We ran r2SCAN+D3(BJ)-ATM on Bi substituting for Ta (Bi<sub>Ta</sub>) in TiTaMoRu (space group F-43m, cubic) (1 in 8) and found that its density of states N(E) averaged over approximately E<sub>F</sub> ± 0.4 eV is 0.714 states/eV per atom.
When a neutral H interstitial in Ti5AuIn4 (space group P4/mmm) (40-atom cell) is calculated with optPBE-vdW, the density of states N(E) averaged over approximately E<sub>F</sub> ± 0.4 eV is 0.898 states/eV per atom.
When ordered Zr<sub>0.5</sub>Ti<sub>0.5</sub>TaSi<sub>4</sub> (space group Pmm2, orthorhombic) is calculated with PBEsol, the density of states N(E) averaged over approximately E<sub>F</sub> ± 0.4 eV is 0.405 states/eV per atom.
We ran r2SCAN on Ag<sub>8</sub>As (space group I4/mmm, tetragonal) and found that its density of states N(E) averaged over approximately E<sub>F</sub> ± 0.4 eV is 0.282 states/eV per atom.
We ran HISS on GdRu<sub>4</sub>Sn<sub>6</sub> (space group I-42m, tetragonal) and found that its density of states N(E) averaged over approximately E<sub>F</sub> ± 0.4 eV is 0.271 states/eV per atom, its degree of spin polarisation around E<sub>F</sub> is 37.83 % and its largest local magnetic moment (spin contribution) is 7.135 μB.
When Ti substituting for Sc (Ti<sub>Sc</sub>) in Li<sub>2</sub>ScMnS<sub>4</sub> (space group P2/m, monoclinic) (1 in 4) is calculated with PBEsol, the density of states N(E) averaged over approximately E<sub>F</sub> ± 0.4 eV is 0.305 states/eV per atom, the degree of spin polarisation around E<sub>F</sub> is 50.24 %, the total spin moment per cell is 16.91 μB and the largest local magnetic moment (spin contribution) is 3.722 μB.
When HfTaSSe<sub>3</sub> (space group P3m1, trigonal) is calculated with mBEEF, the density of states N(E) averaged over approximately E<sub>F</sub> ± 0.4 eV is 0.344 states/eV per atom.
When Au substituting for Ag (Au<sub>Ag</sub>) in La<sub>4</sub>Pt<sub>3</sub>Ag (space group Pmm2, orthorhombic) (1 in 4) is calculated with HSE06, the density of states N(E) averaged over approximately E<sub>F</sub> ± 0.4 eV is 0.644 states/eV per atom.
When UCuP<sub>2</sub> (space group I4/mmm, tetragonal) is calculated with r2SCAN, the density of states N(E) averaged over approximately E<sub>F</sub> ± 0.4 eV is 0.744 states/eV per atom, the degree of spin polarisation around E<sub>F</sub> is 64.02 % and the largest local magnetic moment (spin contribution) is 1.950 μB.
We ran optPBE-vdW on Fe substituting for Co (Fe<sub>Co</sub>) in L21 MnCo<sub>2</sub>Sn (1 in 16) and found that its density of states N(E) averaged over approximately E<sub>F</sub> ± 0.4 eV is 0.494 states/eV per atom, its total spin moment per cell is 39.19 μB and its largest local magnetic moment (spin contribution) is 3.115 μB.
We ran PBEsol on Sc<sub>5</sub>Ti<sub>3</sub>N<sub>8</sub> (space group R-3m, rhombohedral) and found that its density of states N(E) averaged over approximately E<sub>F</sub> ± 0.4 eV is 0.257 states/eV per atom, its G<sub>Hill</sub> is 186.6 GPa, its Hill Young's modulus E<sub>H</sub> is 446.6 GPa, its C<sub>11</sub> is 489.6 GPa, its C<sub>12</sub> is 119.8 GPa and its C<sub>13</sub> is 124.8 GPa.
When a neutral N vacancy (V<sub>N</sub>) (next to 3 Hf and 3 Zr) in ordered Hf<sub>0.25</sub>Zr<sub>0.5</sub>Ti<sub>0.25</sub>N (space group P3m1, trigonal) (32-atom cell) is calculated with r2SCAN, the density of states N(E) averaged over approximately E<sub>F</sub> ± 0.4 eV is 0.332 states/eV per atom.
We ran optPBE-vdW on Zr<sub>2</sub>TiPdNi<sub>3</sub>P<sub>4</sub> (space group Pm, monoclinic) and found that its density of states N(E) averaged over approximately E<sub>F</sub> ± 0.4 eV is 0.404 states/eV per atom.
When Zn substituting for In (site 2 of 4) in AuInSn (space group Cm) (1 in 12) is calculated with TM, the density of states N(E) averaged over approximately E<sub>F</sub> ± 0.4 eV is 0.376 states/eV per atom.
When Pd substituting for Pt (Pd<sub>Pt</sub>) (site 1 of 2) in NbPt<sub>3</sub> (space group I4/mmm, tetragonal) (16.7% Pd) is calculated with r2SCAN, the density of states N(E) averaged over approximately E<sub>F</sub> ± 0.4 eV is 0.482 states/eV per atom.
When ordered TaW<sub>1.5</sub>Mo<sub>0.5</sub>N<sub>3</sub> (space group Cm, monoclinic) is calculated with MS0, the density of states N(E) averaged over approximately E<sub>F</sub> ± 0.4 eV is 0.446 states/eV per atom.
We ran r2SCAN on a neutral Ag-on-Pt antisite defect (Ag<sub>Pt</sub>) in Pt<sub>2</sub>AgSn<sub>4</sub> (space group R-3m, rhombohedral) (28-atom cell) and found that its density of states N(E) averaged over approximately E<sub>F</sub> ± 0.4 eV is 0.346 states/eV per atom.
We ran r2SCAN on Ti<sub>3</sub>VC<sub>3</sub> (space group Cmcm, orthorhombic) and found that its density of states N(E) averaged over approximately E<sub>F</sub> ± 0.4 eV is 0.428 states/eV per atom.
We ran BEEF-vdW on Ga<sub>2</sub>InB<sub>3</sub>AsSb<sub>5</sub> (space group Pmm2, orthorhombic) and found that its density of states N(E) averaged over approximately E<sub>F</sub> ± 0.4 eV is 0.091 states/eV per atom.
When Pd substituting for Cu (Pd<sub>Cu</sub>) (site 1 of 3) in AgCu<sub>3</sub>Al<sub>6</sub> (space group P3m1, trigonal) (1 in 12) is calculated with PBEsol, the density of states N(E) averaged over approximately E<sub>F</sub> ± 0.4 eV is 0.274 states/eV per atom.
We ran mBEEF on a neutral Au-on-Zn antisite defect (Au<sub>Zn</sub>) (site 1 of 3) in La<sub>2</sub>AuZn<sub>4</sub>Al<sub>3</sub> (space group P-4m2, tetragonal) (30-atom cell) and found that its density of states N(E) averaged over approximately E<sub>F</sub> ± 0.4 eV is 0.503 states/eV per atom.
We ran HSE06 on a neutral Pt vacancy in MgScPt (space group Pnma) (24-atom cell) and found that its density of states N(E) averaged over approximately E<sub>F</sub> ± 0.4 eV is 0.520 states/eV per atom.
When Tl substituting for In (Tl<sub>In</sub>) in Mg<sub>4</sub>Ag<sub>3</sub>In (space group P4/mmm, tetragonal) (1 in 4) is calculated with HSE06, the density of states N(E) averaged over approximately E<sub>F</sub> ± 0.4 eV is 0.234 states/eV per atom.
When Sr<sub>3</sub>Zn<sub>3</sub>Ga (space group P-1, triclinic) is calculated with r2SCAN, the density of states N(E) averaged over approximately E<sub>F</sub> ± 0.4 eV is 0.630 states/eV per atom.
We ran optB88-vdW on V substituting for In in L12 Pt3In (space group Pm-3m) (1 in 8) and found that its density of states N(E) averaged over approximately E<sub>F</sub> ± 0.4 eV is 0.641 states/eV per atom.
When Ti<sub>2</sub>ZnSn (space group P4/mmm, tetragonal) is calculated with r2SCAN+SOC, the density of states N(E) averaged over approximately E<sub>F</sub> ± 0.4 eV is 0.713 states/eV per atom.
We ran r2SCAN+SOC on a neutral Y-on-La antisite in LaYAl2 (space group Fm-3m) (32-atom cell) and found that its density of states N(E) averaged over approximately E<sub>F</sub> ± 0.4 eV is 0.413 states/eV per atom.
We ran r2SCAN on N substituting for C (N<sub>C</sub>) (site 2 of 2) in HfNb<sub>4</sub>C<sub>3</sub> (space group P6<sub>3</sub>/mmc, hexagonal) (16.7% N) and found that its density of states N(E) averaged over approximately E<sub>F</sub> ± 0.4 eV is 0.570 states/eV per atom.
We ran r2SCAN+SOC on a neutral vanadium vacancy (Vac<sub>V</sub>) (site 4 of 4) in V<sub>15</sub>Ru (space group Pm-3m, cubic) (32-atom cell) and found that its density of states N(E) averaged over approximately E<sub>F</sub> ± 0.4 eV is 1.332 states/eV per atom.
We ran SG4 on Hf substituting for Y (Hf<sub>Y</sub>) (13-fold site) in Y<sub>6</sub>Co<sub>2</sub>Zn (space group Immm, orthorhombic) (1 in 24) and found that its density of states N(E) averaged over approximately E<sub>F</sub> ± 0.4 eV is 1.033 states/eV per atom.
When O substituting for N (O<sub>N</sub>) in Ca<sub>3</sub>ZnN (space group Pm-3m, cubic) (1 in 8) is calculated with PBEsol (remark: doubtful), the density of states N(E) averaged over approximately E<sub>F</sub> ± 0.4 eV is 0.671 states/eV per atom.
We ran r2SCAN+SOC on P substituting for S (P<sub>S</sub>) in Pd<sub>3</sub>S (space group Cmcm, orthorhombic) (12.5% P) and found that its density of states N(E) averaged over approximately E<sub>F</sub> ± 0.4 eV is 0.518 states/eV per atom.